crystal & space group & theory & result & observed \\
\hline
ZrCl$_3$ & P6$_3$/mcm, no. 193 & optB88-vdW & unit-cell edge length a 6.345 angstrom; c lattice constant 6.048 angstrom & a = 6.36 Å (β-TiCl3 type, X-ray diffraction) \\
orthorhombic CuGeO$_3$ & - & r2SCANh & E$_{form}$ -1.42 eV/atom & - \\